Compound, Space group, System, Method, Average DOS within approximately ±0.4 eV of the Fermi level [states/eV per atom]
Zr5Te6, "P-3m1, trigonal", "tungsten-on-zirconium substitution (WZr) (site 2 of 4), on 1 of 15 sublattice sites", r2SCAN+SOC, 0.592